First-principles data

Formula & Space group & Case & Theory & Remark & Surface formation energy [J/m^2] \\
\hline
Ag2HgSiSe2S2 & Pmn21 & (230) surface & r²SCAN+rVV10 & perhaps lowered by a distortion & 0.34 \\
Cs2SiSe2S & C2/m & (20-1) surface & r²SCAN+rVV10 & - & 0.24 \\
Hf2N & Pnnm & (111) surface & r2SCAN & - & 2.19 \\
RbAlS$_3$(010) slab & Cc, monoclinic & - & r2SCAN & - & 0.11 \\